We ran transition-state theory on HSE06-D3(BJ)//r²SCAN+rVV10 on Mo(CO)6 adsorbed on a full inhibitor layer of butyl(dimethylamino)dimethylsilane (bound by SiMe2(nBu)(NMe2) + H* → SiC6H15* + C2H7N; 2.1 per nm²), less one molecule per cell, on amorphous SiO2 with 4.1 OH per nm² (1.45 nm² cell) (remark: not checked against measurements; one patch of a glass that a learned potential made; the slab has a lower form; with estimated vibrations) and found that its Arrhenius activation energy Ea,des for desorption of the intact molecule, T = 250 °C is 0.52 eV, its log10 k_des (k_des in s⁻¹) for desorption of the intact molecule at 150 °C is 10.1, its log10 k_des (k_des in s⁻¹) for desorption of the intact molecule at 250 °C is 11.4 and its log10 k_des (k_des in s⁻¹) for desorption of the intact molecule at 350 °C is 12.2.